{"formula": "CaAlAsO", "sg": "P63mc", "xc": "r²SCAN", "remark": "doubtful: two programs disagree under PBEsol", "birefringence Δn (n_e − n_o)": -0.378}
{"formula": "Lu2S2Te", "sg": "P-3m1", "xc": "GGA-PBEsol", "birefringence Δn (n_e − n_o)": -0.017}
{"formula": "Au3VTe4", "sg": "P-43m", "xc": "AK13", "birefringence Δn (n_e − n_o)": 0.000}
{"formula": "ZnHOF", "sg": "R3m", "case": "started as Cm", "xc": "r²SCAN", "remark": "doubtful: two programs disagree under PBEsol", "birefringence Δn (n_e − n_o)": -0.066}
{"formula": "ordered Hg0.25Zn0.75S", "sg": "P-43m", "xc": "LDA", "birefringence Δn (n_e − n_o)": 0.000, "softest optical mode frequency at q = 0 (negative if unstable) [cm-1]": 48.15}
{"formula": "ZnS", "sg": "P42/mnm", "xc": "r²SCAN", "birefringence Δn (n_e − n_o)": 0.011, "experiment": "ZnS (wurtzite, P63mc): size of the birefringence 0.004 (single crystal, at 1400 nm)"}
{"formula": "InScMo2O8", "sg": "P-3m1", "xc": "GGA-PBEsol", "remark": "doubtful: two programs disagree under PBEsol", "birefringence Δn (n_e − n_o)": -0.123}
{"formula": "YPdAs", "sg": "F-43m", "xc": "EV93", "birefringence Δn (n_e − n_o)": 0.000}
{"formula": "Ra2LaSbO6", "sg": "R-3", "xc": "r²SCAN", "birefringence Δn (n_e − n_o)": 0.000}
{"formula": "NaAg3SnSe4", "sg": "P-43m", "xc": "r²SCAN", "birefringence Δn (n_e − n_o)": 0.000}
{"formula": "ordered Mg0.8Zn0.2Se", "sg": "I-4m2", "xc": "GGA-PBEsol", "birefringence Δn (n_e − n_o)": -0.030}
{"formula": "ordered Mg0.4Zn0.6Se", "sg": "I-4m2", "xc": "GGA-PBEsol", "remark": "doubtful: two programs disagree under PBEsol", "birefringence Δn (n_e − n_o)": -0.038}